Computed values

We ran HSEsol on Br1 Cl3 Zr2 in P-6m2 and found that its calculated electronic band gap is 1.04 eV.